DFT results

- KTaO3 in No. 221, -3.6% biaxial strain in the (001) plane, other dimensions held: r2SCAN elastic strain energy 65.30 meV/atom, ⟨σ_∥⟩ (tension positive) -24.67 GPa